Computed values

* zinc blende GeSi in No. 216, Sr at the Si position: r2SCAN with HSE06 band edges (remark: not converged with the cell's size; unreliable, as a larger cell changes the relaxation energy greatly) mean phonon energy (hole capture at charge -1) 20 meV
* 3R-MoS2, Cl at the S position, Wyckoff 3a site, 3-fold coordinated by Mo, mean neighbour distance 2.40 Å: r2SCAN+rVV10 with HSE06 band edges (remark: unreliable, as a larger cell changes the relaxation energy greatly; this method missed its lab check on levels) mean phonon energy (hole capture at charge 0) 31 meV
* Si-I, substitutional Pd impurity: DD-RSH-CAM (remark: unreliable, as a larger cell changes the relaxation energy greatly) mean phonon energy (hole capture at charge -1) 37 meV
* zinc blende BP, Zn at the B position: DFT-HSE06 (remark: unreliable, as a larger cell changes the relaxation energy greatly; not checked against measurements) mean phonon energy (electron capture at charge 0) 79 meV
* AlSb in F-43m, interstitial C: DFT-HSE06 (remark: a lower state may be missing; a charge may not be stable; unreliable, as a larger cell changes the relaxation energy greatly; this method missed its lab check on levels) mean phonon energy (hole capture at charge -1) 26 meV
* zinc blende InP, Ba at the In position: r2SCAN+rVV10 with HSE06 band edges (remark: unreliable, as a larger cell changes the relaxation energy greatly; this method missed its lab check on levels) mean phonon energy (hole capture at charge -1) 17 meV
* α-GeSe, Ru interstitial: r2SCAN+rVV10 with HSE06 band edges (remark: a lower state may be missing; a charge may not be stable; unreliable, as a larger cell changes the relaxation energy greatly) mean phonon energy (hole capture at charge -1) 17 meV
* zinc blende GaAs in No. 216, Pt at the Ga position: DD-RSH-CAM (remark: unreliable, as a larger cell changes the relaxation energy greatly) mean phonon energy (electron capture at charge 0) 20 meV